orthorhombic CaTiO3(010)/orthorhombic Ta3N5(110) stack / r2SCAN+rVV10 / ideal work of separation (W_sep): 1.69 J/m² / minimum distance across the interface d_min: 1.93 Å / interface dipole barrier: -0.188 eV
face-centered cubic Ag(111)/rhombohedral MnTiO3(0001) stack / r2SCAN+rVV10 / minimum distance across the interface d_min: 2.69 Å / interface dipole barrier: 0.950 eV
L12 VRh3(110)/monoclinic Lu2WO6(100) stack, lattice match 2 / r2SCAN+rVV10 (remark: this method failed a lab check: work of separation) / ideal work of separation (W_sep): 2.11 J/m²
zircon-type YVO4(110)/Pb(111) interface / r2SCAN+rVV10 (remark: this method failed a lab check: a work of adhesion's change between two substrates) / separation work: 0.360 J/m² / work of adhesion (limited to the metal's work of cohesion): 0.357 J/m² / contact angle: 103 deg
cubic LaZn(110)/rhombohedral Bi2Te3(0001) stack / r2SCAN+rVV10 (remark: this method failed a lab check: work of separation) / ideal work of separation (W_sep): 1.59 J/m²
Ruddlesden-Popper Ba2ZrS4(001) covered by cubic BAs(110) / r2SCAN+rVV10 with HSE06 band edges / valence-band edge of BAs above that of Ba2ZrS4: 1.76 eV / conduction-band edge of BAs above that of Ba2ZrS4: 2.15 eV
C15 YRh2(110)/γ-Sr2GeSe4(100) stack / r2SCAN+rVV10 / minimum distance across the interface d_min: 2.37 Å / interface dipole barrier: -0.0504 eV
Ir(001) on Li3PO4(110) (lithiophosphate structure) / r2SCAN+rVV10 (remark: this method failed a lab check: a work of adhesion's change between two substrates) / separation work: 0.720 J/m² / work of adhesion (limited to the metal's work of cohesion): 0.723 J/m² / contact angle: 143 deg
MgSc on amorphous Al2O3 / DFT (r2SCAN) (remark: a learned potential made the glass; this method failed a lab check: effective work function on HfO₂) / Φ_m,eff: 3.38 eV
cubic Ni3Ge(111)/hexagonal WSe2(0001) stack / r2SCAN+rVV10 / minimum distance across the interface d_min: 2.50 Å / interface dipole barrier: 0.730 eV
cubic LaB6(111)/tetragonal V3B2(100) stack / r2SCAN+rVV10 / ideal work of separation (W_sep): 3.21 J/m² / minimum distance across the interface d_min: 1.76 Å / work function of LaB6 minus that of V3B2: 0.255 eV
tetragonal CuAl2(110)/tetragonal AgInS2(110) stack, lattice match 2 / r2SCAN+rVV10 (remark: this method failed a lab check: work of separation) / ideal work of separation (W_sep): 1.23 J/m²
tetragonal AgIn5Se8(001) covered by orthorhombic Mg2SiO4(101) / r2SCAN+rVV10 with HSE06 band edges / valence-band edge of Mg2SiO4 above that of AgIn5Se8: -0.740 eV / conduction-band edge of Mg2SiO4 above that of AgIn5Se8: 4.86 eV
tetragonal CuAl2(211)/monoclinic Y2GeO5(20-1) stack / r2SCAN+rVV10 (remark: this method failed a lab check: work of separation) / ideal work of separation (W_sep): 1.19 J/m²
cubic Si(100) covered by β-BeO2H2(011) / r2SCAN+rVV10 with HSE06 band edges / valence-band edge of BeO2H2 above that of Si: -4.29 eV / conduction-band edge of BeO2H2 above that of Si: 2.20 eV
tetragonal CsAgO(110)/trigonal TiS2(0001) stack / r2SCAN+rVV10 / ideal work of separation (W_sep): 0.508 J/m² / minimum distance across the interface d_min: 3.48 Å / interface dipole barrier: -3.18 eV